Task: estimate the r2SCAN result for Pb at the Σ5 (310)[001] symmetric tilt grain boundary in bcc Mo (substituting for Mo 1.2 Å from the boundary plane, one solute atom per 0.78 nm²) (remark: this method missed its lab check).
Answer: segregation energy from a substitutional site in bulk Mo (negative if bound) -0.76 eV